## trigonal Ba3NpZr2O9 [P-3m1]
r²SCAN+U results
theoretical electronic band gap: 2.46 eV

## Ba2F5 [Ibam]
DFT-HSE06 results
theoretical electronic band gap: 0.00 eV

## tetragonal LuSb2O4I [P4/mmm]
DFT-HSE06 results
theoretical electronic band gap: 1.44 eV

## kukharenkoite-(Ce) (Ba2Ce(CO3)3F)
r²SCAN+U results
theoretical electronic band gap: 2.02 eV

## tetragonal Ni14GeSb [P4/mmm]
DFT-r2SCAN results
theoretical electronic band gap: 0.00 eV

## trigonal NiIrCl6 [P-31c]
DFT-HSE06 results
theoretical electronic band gap: 0.50 eV

## aluminate sodalite Ca4Al6O12S
GW (G0W0@r²SCAN) results
theoretical electronic band gap: 6.28 eV

## orthorhombic LaNiN3 [Cmmm]
DFT-HSE06 results
theoretical electronic band gap: 0.00 eV

## tetragonal Ag2MgSbS4 [I-4]
r²SCAN+rVV10 results
theoretical electronic band gap: 0.00 eV

## orthorhombic CaZnSnAs2 [Cmc2_1]
DFT-HSE06 results
theoretical electronic band gap: 1.22 eV

## SrRuO3 [C2221]
DFT-HSE06 results
theoretical electronic band gap: 0.70 eV
measured: SrRuO3 (phase not stated): band gap 0 eV (metallic, no gap)

## Li2ThGeSe4 [P2/m]
DFT-HSE06 results
theoretical electronic band gap: 1.54 eV

## tetragonal LaRh2SnAs [P4/nmm]
DFT-HSE06 results
theoretical electronic band gap: 0.00 eV

## CsGe2Cl5 [I4/mcm]
DFT-HSE06 results
theoretical electronic band gap: 3.63 eV

## BaFeAm2S5 [I4/mcm]
DFT-HSE06 results
theoretical electronic band gap: 0.00 eV

## La2Pd4ZnSb3 [P-4m2]
DFT-r2SCAN results
theoretical electronic band gap: 0.00 eV